Calculated properties

- cubic Y2O3 (space group Ia-3), Ti on Y's site, charge +1, on the Y site with 6 O at 2.28 Å, atom: O with 1 Ti at 2.03 Å and 3 Y at 2.32 to 2.37 Å, 2.0 Å from the defect: HSE06 ΔSCF on r2SCAN geometries (remark: such values missed their lab check) O 1s core-level shift (CLS) referenced to the ideal bulk crystal 0.42 eV
- amorphous 1:1:4 indium-gallium-zinc oxide, O atom (neighbours Zn at 1.95 Å (which has 4 O), In at 2.11 Å (5 O), In at 2.18 Å (5 O), Zn at 2.21 Å (5 O); 2.82 Å from the defect) at an O vacancy (charge +2; the missing O was bonded to 1 In and 3 Zn; nearest metals Zn at 2.4 Å, Zn at 2.4 Å, Zn at 2.4 Å, In at 2.6 Å and Zn at 3.1 Å): r2SCAN ΔSCF (remark: not checked against measurements; a learned potential made the glass; includes a lasting rearrangement of the glass; without the cell's charged background, about 0.2 eV higher per unit of positive charge) O 1s core-level binding energy shift relative to the O average in the defect-free film 0.38 eV
- amorphous In-Ga-Zn oxide (In:Ga:Zn = 3:1:2), O atom (neighbours Ga at 1.86 Å (which has 5 O), Zn at 1.96 Å (4 O), In at 2.08 Å (6 O); 2.16 Å from the defect) at an O vacancy (charge +2; the missing O was bonded to 2 In and 1 Ga; nearest metals In at 2.2 Å, In at 2.5 Å, Ga at 3.0 Å, Ga at 3.1 Å and In at 3.3 Å): HSE06 ΔSCF on r2SCAN geometries (remark: not checked against measurements; a learned potential made the glass; includes a lasting rearrangement of the glass; without the cell's charged background, about 0.2 eV higher per unit of positive charge) O 1s core-level binding energy shift relative to the O average in the defect-free film 0.01 eV
- α-quartz SiO<sub>2</sub>, tin–fluorine complex (Sn<sub>Si</sub>–F<sub>i</sub>), charge -1, atom: O with 1 Si at 1.59 Å and 1 Sn at 1.96 Å, 2.0 Å from the defect: PBEsol ΔSCF on r2SCAN geometries (remark: such values missed their lab check) O 1s core-level shift (CLS) referenced to the ideal bulk crystal -2.18 eV
- amorphous 4:2:3 indium-gallium-zinc oxide, O atom (neighbours Zn at 1.95 Å (which has 5 O), In at 2.04 Å (5 O), In at 2.12 Å (6 O); 2.78 Å from the defect) at an O vacancy (charge 0; the missing O was bonded to 4 In; nearest metals In at 2.2 Å, In at 2.2 Å, In at 2.4 Å, In at 2.4 Å and In at 3.1 Å): HSE06 ΔSCF on r2SCAN geometries (remark: not checked against measurements; a learned potential made the glass) O 1s core-level binding energy shift relative to the O average in the defect-free film -0.91 eV
- Hf<sub>0.5</sub>Zr<sub>0.5</sub>O<sub>2</sub>/SiO<sub>2</sub> bilayer on (001) silicon, O atom (bonded to 1 Si at 1.67 Å, 1 Hf at 2.01 Å and 1 Zr at 2.36 Å; at the SiO2/Hf0.5Zr0.5O2 interface nearest the channel's upper face) in a stack: r2SCAN ΔSCF on HSE06 geometries (remark: atoms' shifts narrowly missed their lab check; one small model of the interface; a final state kept from drawing electrons into an empty level) O 1s CLS (ref. mean BE inside a-SiO<sub>2</sub> on the upper channel surface) -0.39 eV
- (2×1)-reconstructed Si(100) surface with each dimer atom capped by one F, O atom (in C5H13AlO; bonded to C and Al, and to Si of the surface) of reacted AlMe2(OiPr) (turned into C5H13AlFO (with F from the slab, on Si)), adsorbed at an areal density of 0.85/nm²: r2SCAN ΔSCF on r2SCAN+rVV10 geometries (remark: not checked against measurements; other products may be lower) shift in oxygen 1s binding energy from that of oxygen bonded to carbon and aluminum in dimethylaluminium isopropoxide vapour 1.86 eV, initial-state part of the O 1s shift (relative to O bonded to C and Al in gaseous AlMe2(OiPr)) 3.74 eV, final-state (screening) part of the O 1s shift (relative to O bonded to C and Al in gaseous AlMe2(OiPr)) -1.88 eV
- wurtzite ZnO (space group P6<sub>3</sub>mc, hexagonal), lithium–tin complex (Li<sub>Zn</sub>–Sn<sub>Zn</sub>), charge +1, atom: O with 1 Sn at 1.97 Å, 2 Zn at 1.98 Å and 1 Li at 2.07 Å, 2.0 Å from the defect: HSE06 ΔSCF on r2SCAN geometries (remark: such values missed their lab check) O 1s core-level shift (CLS) referenced to the ideal bulk crystal 0.70 eV
- amorphous Al2O3 on amorphous SiO2, O atom (bonded to 1 Si at 1.65 Å and 2 Al at 1.79 to 1.80 Å; 1.6 Å into the amorphous Al2O3 from the interface) in a stack: HSE06 ΔSCF (remark: atoms' shifts narrowly missed their lab check; one small model of the interface) ΔE<sub>B</sub>(O 1s) referenced to the average line position inside the a-Al<sub>2</sub>O<sub>3</sub> layer 1.32 eV
- monoclinic ZrO2 (space group P21/c), Mg on Zr's site next to interstitial H, charge -1, atom: O with 1 H at 0.99 Å, 2 Zr at 2.16 to 2.26 Å, 1 Mg at 2.24 Å and 1 O at 2.62 Å, 1.0 Å from the defect: HSE06 ΔSCF on r2SCAN geometries (remark: such values missed their lab check) O 1s BE shift referenced to the same crystallographic site in the pristine host 1.34 eV, ΔE<sub>B</sub>(O 1s) relative to the perfect-crystal O site average 1.09 eV
- amorphous InGaZnO<sub>4</sub> cooled from the melt at 270 K/ps, O atom (neighbours Ga at 1.85 Å (which has 4 O), In at 2.11 Å (5 O), In at 2.13 Å (5 O); 2.42 Å from the defect) at an O vacancy (charge +2; the missing O was bonded to 1 In, 1 Ga and 2 Zn; nearest metals Ga at 2.2 Å, In at 2.4 Å, Zn at 2.7 Å, Zn at 2.9 Å and Ga at 3.3 Å): HSE06 ΔSCF on r2SCAN geometries (remark: not checked against measurements; a learned potential made the glass; without the cell's charged background, about 0.2 eV higher per unit of positive charge) O 1s core-level binding energy shift relative to the O average in the defect-free film 0.76 eV
- monoclinic HfO<sub>2</sub>, tungsten atom occupying a hafnium lattice site, charge +2, atom: O with 1 W at 1.87 Å and 2 Hf at 2.20 to 2.26 Å, 1.9 Å from the defect: HSE06 ΔSCF on r2SCAN geometries (remark: such values missed their lab check) O 1s BE shift referenced to the same crystallographic site in the pristine host 1.43 eV, ΔE<sub>B</sub>(O 1s) relative to the perfect-crystal O site average 1.17 eV
- SiO<sub>2</sub> on (001)-oriented Si, O atom (bonded to 2 Si at 1.61 to 1.64 Å with an angle of 152°; 2.1 Å from the defect's centre; 0.9 Å into the amorphous SiO2 from the interface) at an O vacancy (charge 0; 0.3 Å into the Si from the interface) in a stack: HSE06 ΔSCF (remark: atoms' shifts narrowly missed their lab check; one small model of the interface) O 1s chemical shift relative to the same atom in the absence of the defect -0.13 eV
- sinoite (Si<sub>2</sub>N<sub>2</sub>O), oxygen vacancy, charge +2, atom: O with 2 Si at 1.62 Å, 3.3 Å from the defect: r2SCAN ΔSCF (remark: such values missed their lab check) O 1s core-level shift (CLS) referenced to the ideal bulk crystal 1.31 eV, initial-state contribution to the O 1s core-level shift relative to the perfect crystal 1.30 eV, final-state term of the O 1s CLS (referenced to the defect-free bulk) 0.01 eV
- Mo(110)/a-Al<sub>2</sub>O<sub>3</sub>/Mo(110) (+6.2 O/nm²), O atom (bonded to 3 Al at 1.72 to 1.82 Å; 2.4 Å from the defect's centre; 3.5 Å into the amorphous Al2O3 from the electrode's outer plane) at an O vacancy (3.9 Å into the amorphous Al2O3 from the electrode's outer plane) in a stack: r2SCAN ΔSCF (remark: atoms' shifts narrowly missed their lab check; one small model of the interface; the stack has a lower, rebuilt form; includes a wider rearrangement of the stack) O 1s chemical shift relative to the same atom in the absence of the defect 0.96 eV
- wurtzite GaN (space group P6<sub>3</sub>mc, hexagonal), oxygen–hydrogen complex (O<sub>N</sub>–H<sub>i</sub>), charge 0, atom: O with 4 Ga at 1.92 to 2.13 Å, part of the defect: r2SCAN ΔSCF (remark: such values missed their lab check) O 1s core-level shift with respect to O_N in the +1 charge state -1.09 eV, O 1s initial-state CLS vs. O_N (q = +1) -1.14 eV, core-hole screening contribution to the O 1s binding-energy shift with respect to substitutional O_N with charge +1 0.05 eV
- SiO2 on the polar faces of GaN, O atom (bonded to 3 Si at 1.75 to 1.82 Å; 4.6 Å from the defect's centre; 4.4 Å into the amorphous SiO2 from the interface at the Ga face (0001) of GaN) at an O vacancy (charge +2; 3.6 Å into the amorphous SiO2 from the interface at the Ga face (0001) of GaN) in a stack: r2SCAN ΔSCF on HSE06 geometries (remark: atoms' shifts narrowly missed their lab check; one small model of the interface; atoms move off their sites) core-level shift (CLS) of O 1s from its mean binding energy inside the pristine (defect-free) amorphous SiO<sub>2</sub> 2.80 eV
- amorphous Al<sub>2</sub>O<sub>3</sub> film on amorphous InGaZn<sub>4</sub>O<sub>7</sub>, O atom (bonded to 1 Sn at 1.97 Å, 1 In at 2.15 Å and 2 Zn at 2.15 to 2.25 Å; bonded to the added Sn; 3.6 Å into the amorphous InGaZn4O7 from the interface) at Sn on Zn's site with added H (charge +3; 3.3 Å into the amorphous InGaZn4O7 from the interface) in a stack: PBEsol ΔSCF on HSE06 geometries (remark: atoms' shifts narrowly missed their lab check; one small model of the interface) O 1s chemical shift relative to the same atom in the absence of the defect 1.31 eV, initial-state O 1s binding energy shift relative to the same atom in the defect-free structure 1.30 eV, O 1s ΔBE, final-state part (with defect minus without, same atom) 0.01 eV
- a-In-Zn-O (cation ratio In:Zn = 1:2), O atom (neighbours Zn at 1.88 Å (which has 3 O), In at 2.16 Å (5 O), In at 2.23 Å (6 O), In at 2.51 Å (6 O); 2.62 Å from the defect) at an O vacancy (charge +2; the missing O was bonded to 2 In and 2 Zn; nearest metals In at 2.2 Å, Zn at 2.3 Å, Zn at 2.4 Å, In at 2.6 Å and Zn at 3.4 Å): LAK ΔSCF on r2SCAN geometries (remark: not checked against measurements; a learned potential made the glass; includes a lasting rearrangement of the glass; without the cell's charged background, about 0.2 eV higher per unit of positive charge) O 1s core-level binding energy shift relative to the O average in the defect-free film 0.35 eV
- Si<sub>4</sub>O<sub>5</sub>N<sub>2</sub> on (001)-oriented Si, O atom (bonded to 2 Si at 1.61 to 1.62 Å with an angle of 148°; 3.0 Å from the defect's centre; 2.6 Å into the amorphous Si4O5N2 from the interface) at an N dangling bond (backed by two Si) with S in place of the N (charge 0; 4.8 Å into the amorphous Si4O5N2 from the interface) in a stack: PBEsol ΔSCF on HSE06 geometries (remark: atoms' shifts narrowly missed their lab check; one small model of the interface) O 1s chemical shift relative to the same atom in the absence of the defect 0.05 eV, initial-state O 1s binding energy shift relative to the same atom in the defect-free structure 0.15 eV, O 1s ΔBE, final-state part (with defect minus without, same atom) -0.10 eV
- amorphous Al2O3 on bixbyite In2O3(001), mean line of the regular O atoms inside the amorphous Al2O3 in a stack: r2SCAN ΔSCF on HSE06 geometries (remark: one small model of the interface; includes this model's interface dipole) core-level O 1s binding-energy shift (relative to the mean line inside the bixbyite In2O3) 1.11 eV
- amorphous Hf<sub>0.5</sub>Zr<sub>0.5</sub>O<sub>2</sub> film on amorphous SiO<sub>2</sub>, O atom (bonded to 3 Hf at 2.00 to 2.19 Å; 4.4 Å into the amorphous Hf0.5Zr0.5O2 from the interface) in a stack: PBEsol ΔSCF on HSE06 geometries (remark: atoms' shifts narrowly missed their lab check; one small model of the interface) ΔE<sub>B</sub>(O 1s) referenced to the average line position inside the a-Hf<sub>0.5</sub>Zr<sub>0.5</sub>O<sub>2</sub> layer -0.35 eV, ΔE<sub>B</sub>(O 1s, initial state) relative to the amorphous Hf<sub>0.5</sub>Zr<sub>0.5</sub>O<sub>2</sub> interior mean -0.45 eV, core-hole screening contribution to the O 1s shift with respect to the average line in the interior of the amorphous Hf<sub>0.5</sub>Zr<sub>0.5</sub>O<sub>2</sub> 0.10 eV
- a-In-Zn-O (cation ratio In:Zn = 1:5), O atom (of those within 4 Å) whose 1s level changes most at an O vacancy (charge 0): HSE06 ΔSCF on r2SCAN geometries (remark: not checked against measurements; a learned potential made the glass; some sites may ionize in a larger cell) avg. ΔBE(O 1s) (8 sites, vs. mean O BE of the defect-free film) 0.10 eV, ΔBE(O 1s) relative to the O mean in the defect-free film (min of 8 sites) -0.56 eV, O 1s core-level binding energy shift relative to the O average in the defect-free film (maximum over 8 sites) 0.55 eV, 1-sigma scatter of the oxygen 1s core-electron binding energy shift (ΔCEBE) across 8 sites 0.32 eV, site-averaged oxygen 1s core-electron binding energy shift (ΔCEBE) for the 3 sites bonded to 1 indium and 3 zinc atoms, relative to the oxygen mean in the defect-free film 0.35 eV, mean O 1s core-level binding-energy shift over the 3 sites bonded to 4 Zn (relative to the O mean in the defect-free film) 0.06 eV
- a-In-Zn-O (cation ratio In:Zn = 1:3), O atom (neighbours Zn at 2.04 Å (which has 4 O), Zn at 2.04 Å (5 O), In at 2.14 Å (6 O), In at 2.16 Å (6 O)), quenched, defect-free, sample ID 3: LAK ΔSCF on r2SCAN geometries (remark: not checked against measurements; a learned potential made the glass) O 1s core-level binding energy shift relative to the O average in the defect-free film -0.14 eV